formula & space group & system & method & remark & result \\
\hline
gas-phase dissociative ionization e⁻ + C6H6 → Ph + H⁺ + 2 e⁻ & - & parent molecule: benzene & r2SCAN-D4//ωB97X-D3(BJ) & - & thermochemical threshold at 0 K 18.17 eV \\
Co & Fm$\bar{3}$m & C in an interstitial position, ferromagnetic, under 1 bar each of CH4 and H2, if no compound forms & RPBE & this method missed its lab check on heats of solution & common logarithm of the equilibrium C-to-host atom ratio in solid solution at 100 °C -16.2; common logarithm of the equilibrium C-to-host atom ratio in solid solution at 400 °C -6.7; common logarithm of the equilibrium C-to-host atom ratio in solid solution at 800 °C -2.0 \\
gas-phase reaction CoCp(chd) + NH3 → Co(NH2)(chd) + CpH & - & chd: 1,3-cyclohexadiene & transition-state theory on ωB97M-V//PBE0-D3(BJ) & not checked against measurements; spin-contaminated; the products need a change of spin; the barrier from the reactants' complex may be much higher & log10 of the effective first-order rate constant in s⁻¹ for 100 Pa of coreactant at 200 °C -19.1; log10 of the effective first-order rate constant in s⁻¹ for 100 Pa of coreactant at 300 °C -15.3; log10 of the effective first-order rate constant in s⁻¹ for 100 Pa of coreactant at 400 °C -12.6 \\
InGaZnO$_4$ in the amorphous state & - & O atom (bonded to 1 In, 1 Ga and 2 Zn; 3.55 Å from the defect) at an O vacancy holding one H (charge +1; as H on metal; the missing O was bonded to 1 In and 3 Ga; nearest metals Ga at 2.0 Å, Ga at 2.3 Å, Ga at 2.4 Å, In at 2.5 Å and Ga at 3.7 Å) & DFT (r2SCAN) & such values missed their lab check; a learned potential made the glass & nuclear quadrupole coupling constant C_Q of ¹⁷O 3.71 MHz; quadrupolar asymmetry parameter η$_Q$ 0.40 \\
clean TiN (100) facet & - & bis(ethylcyclopentadienyl)ruthenium adsorbed on a full inhibitor layer of HCOOH (bound by HCOOH → CHO2* + ½ H2; 5.6 per nm²), 1.78 nm² cell, gas at 10 Pa & transition-state theory on rev-vdW-DF2//r2SCAN+rVV10 & not checked against measurements; with estimated vibrations & lg θ$_{eq}$ for molecular adsorption at 250 °C, with no reactions considered -8.4 \\
body-centred cubic Mo(110) / melt-quenched Ta$_2$ON / body-centred cubic Mo(110) structure with a Ta$_2$ON thickness near 10 Å & - & mean of 3 small samples, listed from the bottom up, close-packed rows parallel & r2SCAN + Landauer transport & this method missed its lab check on sharp joins of pure metals; a learned potential made the glass; the film is partly ordered & area-specific resistance 6.76 fΩ m² \\
α-AlF$_3$(01$\bar{1}$2) + 1 AlF$_3$ & - & ligand transfer F* + HBr → Br* + HF, which hands Br to the added Al atom (originally bonded to 5 F), 1.92 nm² cell & r2SCAN+rVV10 & not checked against measurements & pre-reaction adsorption energy, negative for a bound state -1.01 eV; net reaction energy including product desorption, relative to the separated reactants 0.36 eV; final-state energy before desorption, relative to the separated reactants 0.09 eV; E$_{des}$ of the gaseous product 0.26 eV \\
O vacancy near the interface between amorphous HfO$_2$ and monolayer WSe$_2$, HfO$_2$ on top & - & 1.5 Å into the amorphous HfO2 from interface 2, at a site bonded to 3 Hf & HSE06+D3(BJ) & one site in one model; one charge is only metastable; this method missed its lab check & CTL (+1/0) referenced to the VBM of single-layer WSe$_2$ 1.82 eV; transition level below conduction band of monolayer WSe2 (+1/0) -0.07 eV; (+1/0) charge transition level above the a-HfO$_2$ VBM 4.11 eV; E$_{CBM}$(a-HfO$_2$) − ε(+1/0) 1.44 eV \\
TaNCl$_3$ adsorbed on the N-terminated (10$\bar{1}$1) surface of ε-TaN & - & - & rev-vdW-DF2 & this method missed its lab check & formation energy ΔE$_f$ with respect to solid tantalum and gaseous HCl, NH$_3$ and H$_2$ -7.22 eV \\
thermal ALD of RuAl on Al-terminated RuAl(100) from RuCl4, then AlCl3, then H2 & - & doses: 10 Pa for 2 s then 100 Pa for 10 s then 100 Pa for 10 s, with 5 s purges & a mean-field microkinetic model on RPBE//rev-vdW-DF2 (worse than guessing on published processes) & this model missed its lab check; growth from the precursor alone may be false; no growth of RuAl; that may be false, as this functional puts deposition too far uphill; not yet steady; a gap in growth may be false, as a full layer can jam in the model & net number of Al atoms deposited per unit area per cycle at 300 °C -0.028 atoms/nm²; net number of Ru atoms deposited per unit area per cycle at 300 °C -0.011 atoms/nm² \\
amorphous In-Ga oxide (In:Ga = 3:1) & - & O atom (neighbours In at 2.10 Å (which has 6 O), In at 2.13 Å (5 O), In at 2.20 Å (6 O), In at 2.48 Å (6 O); 2.49 Å from the defect) at interstitial H (charge -1; as H on metal; nearest metals In at 1.8 Å, In at 2.0 Å, Ga at 2.8 Å, In at 3.0 Å and Ga at 3.7 Å) & DFT (r2SCAN) & not checked against measurements; a learned potential made the glass; usually not the lowest form at this charge; without the cell's charged background, about 0.2 eV higher per unit of positive charge; with the core hole its sign may differ & initial-state O 1s binding energy relative to the average for oxygen in the defect-free film -0.56 eV; O 1s binding energy shift in the initial-state approximation, relative to the same atom without the defect -0.75 eV \\
the aqueous reaction HF + Si(OH)2(NHSiH3)(CH2SiH3) → SiH3(NH2) + SiF(OH)2(CH2SiH3) & - & undissociated molecules at 1 mol/L in pure water, no explicit solvent & ωB97M-V/SMD//B3LYP-D4 & checked against only a few measurements; the continuum hydrates HF too weakly & Gibbs free energy of reaction at 25 °C -76.6 kJ mol⁻¹; change in electronic energy on reaction -68.1 kJ mol⁻¹ \\
SiIN(C(CH3)(NCH(CH3)2))(CH(CH3)2) adsorbed on Ni/Si-terminated NiSi(111) & - & - & rev-vdW-DF2 & the surface itself rearranges & minimum bond length from adsorbed-species carbon to surface silicon 2.01 Å; minimum bond length from adsorbed-species nitrogen to surface silicon 1.76 Å; minimum bond length from adsorbed-species silicon to surface nickel 2.24 Å; nearest-neighbour distance from adsorbate Si to surface Si 2.32 Å; r(C–C) within the adsorbate 1.53 Å; maximum C-N bond length within the adsorbate 1.60 Å \\
perovskite-type SrSnO$_3$ & - & (111) film at +2% biaxial strain, space group P21/c & HSE06 on r2SCAN+rVV10 geometries & not checked against measurements & calculated E$_{gap}$ 3.31 eV \\
amorphous In-Ga-Zn oxide (In:Ga:Zn = 2:1:3) & - & H atom (neighbours Zn at 1.71 Å (which has 3 O), Zn at 1.78 Å (4 O), Zn at 2.05 Å (4 O); nearest O at 2.52 and 2.60 Å) at interstitial H (charge 0; as H on metal; nearest metals Zn at 1.7 Å, Zn at 1.8 Å, Zn at 2.1 Å, Zn at 3.5 Å and Ga at 3.5 Å) & HSE06 on r2SCAN geometries & a learned potential made the glass; the structure isn't a minimum in HSE06; this form is never the stable one in HSE06 & isotropic ¹H HFCC 565 MHz; ¹H hyperfine interaction along the principal axis of weakest coupling 564 MHz; A$_{mid}$(¹H) (hyperfine principal value of intermediate magnitude) 565 MHz; ¹H HFCC (largest-magnitude principal component) 566 MHz \\
NO on unpassivated NiAl(110) & - & coverage 1.08 per nm², intact & rev-vdW-DF2 & - & min. d(N–Ni), adsorbate N to surface Ni 1.90 Å \\
clean (0001) surface of ruthenium & - & bis(ethylcyclopentadienyl)ruthenium adsorbed on a full inhibitor layer of N,N-dimethylaniline (bound by PhNMe2 → C8H10N* + ½ H2; 1.9 per nm²), 1.57 nm² cell, gas at 10 Pa & transition-state theory on r2SCAN+rVV10 & not checked against measurements; with estimated vibrations & lg θ$_{eq}$ for molecular adsorption at 250 °C, with no reactions considered -6.6 \\
N_O defect in a-In-Ga-Zn-O with a cation ratio of In:Ga:Zn = 3:1:1 & - & at an O site originally bonded to Zn at 1.92 Å, In at 2.06 Å, In at 2.08 Å & HISS & a learned potential made the glass; not checked against measurements, and a related check on crystals missed; one site in one model & trap depth E$_c$ − E$_t$ (−1/+1) 1.00 eV; trap level E$_t$ − E$_v$ (−1/+1) 2.03 eV \\
surface-bound CH$_3$CCH on silicon-terminated Mo$_3$Si(110) & - & - & RPBE//rev-vdW-DF2 & the same calculation in rev-vdW-DF2 missed its lab check & ΔE$_{ads}$ (negative for stable adsorption) -1.38 eV; E$_f$ (vs. CH$_4$(g), H$_2$(g)) 3.59 eV \\
step Ir(CH$_3$C(O)CHC(CH$_2$)O)* → Ir* + CH$_3$C(O)CHC(CH$_2$)O* on the Al/Ir-terminated IrAl(110) surface & - & - & RPBE//rev-vdW-DF2 & this method puts whole depositions too far uphill & Δ$_r$E for separately adsorbed species -0.06 eV \\
H-transfer step from adsorbed CH$_3$C(C)NCHC to the Ni(111) surface, CH$_3$C(C)NCHC* → CH$_2$C(C)NCHC* + H* & - & - & RPBE//rev-vdW-DF2 & - & E$_a$ from the adsorbed reactant 1.68 eV \\
Mo(C$_6$H$_6$)(NH$_3$)* → Mo(C$_6$H$_6$)(NH$_2$)* + H* on the Mo/N-terminated β-Mo$_2$N(001) surface & - & - & rev-vdW-DF2 & this method puts whole depositions too far uphill; close to its periodic image, so may depend on the cell's size & Δ$_r$E for separately adsorbed species -0.67 eV \\
the gas-phase oxidative addition Mo(CH2CHCH2)Cp(CO) + SiH2Cl2 → Mo(CH2CHCH2)(SiH2Cl)CpCl(CO) & - & - & transition-state theory with Eckart tunneling on ωB97M-V//ωB97X-D3(BJ) & this method missed its lab check on rates; part of the path wasn't followed, so the barrier may be higher; overstated, as the saddle lies below the reactants; may be far slower at low pressure & log10 of the high-pressure-limit rate constant (cm³ molecule⁻¹ s⁻¹) at 100 °C -13.3; log10 of the high-pressure-limit rate constant (cm³ molecule⁻¹ s⁻¹) at 200 °C -13.9; log10 of the high-pressure-limit rate constant (cm³ molecule⁻¹ s⁻¹) at 300 °C -14.3; log10 of the high-pressure-limit rate constant (cm³ molecule⁻¹ s⁻¹) at 400 °C -14.5 \\
Li-Ag-Al compound Li$_2$AgAl & F$\bar{4}$3m & (001) top surface, current in that plane and perpendicular to [110], single crystal with fully diffuse surfaces & r2SCAN + a Boltzmann size-effect model & not checked against measurements; its bulk resistivity comes from a calculation that missed its lab check & square-wire resistivity at 295 K and 5 nm linewidth 25.0 μΩ cm; square-wire resistivity at 295 K and 10 nm linewidth 15.5 μΩ cm; square-wire resistivity at 295 K and 20 nm linewidth 10.8 μΩ cm \\